DFT results

At the HSE06 at r2SCAN's lattice level, N_O–N_O in bixbyite scandium oxide (q = +2, point group C2) shows a bond length r(N–N) in the defect center of 1.260 Å.
At the RPBE level, interstitial B at the coincidence interface of tetragonal WSi2(110) with Ti-terminated TiN(111) (one solute atom per 0.71 nm², with TiN strained 1.2% and 0.4% to fit a 4:9 surface-cell match at 0.2° rotation) (remark: not checked against measurements; an idealized interface, with no sites tried inside the TiN) shows a minimum segregation energy over all sites, referenced to an interstitial site in bulk WSi2 (negative = attractive) of -2.12 eV.
According to r2SCAN+rVV10, the reaction SnH4(g) → SnH3* + H* (dissociative adsorption) at the two atoms of one dimer (bare Ge and bare Ge) on otherwise Cl-passivated Ge(001)-2×1 surface (2.56 nm² supercell) (remark: not checked against measurements) has an adsorption energy before reaction (negative if bound) of -0.92 eV and an energy of the product relative to the separated reactants of -2.15 eV.
According to RPBE//r2SCAN+rVV10, the etch step (*O)SiF3 + Cl(g) → *O• + SiClF3(g) (Cl• breaking the last Si-O back bond, from the Si side; once the site has reacted with 1 HF) on α-quartz SiO2(0001) with 9.7 F per nm² (1.44 nm² cell) (remark: r2SCAN+rVV10 missed its lab check on barriers; semilocal DFT tends to lower or remove radicals' barriers; without the halogen atom's spin-orbit coupling) has a ΔETS (relative to the separated reactants) of 1.23 eV.